C1 Ga1 La1 Sc1 Y1 (Pmm2, orthorhombic) (2:2 superlattice) was studied in DFT-PBEsol, where its avg. distance from La to its 2 NNs equals 2.554 angstrom.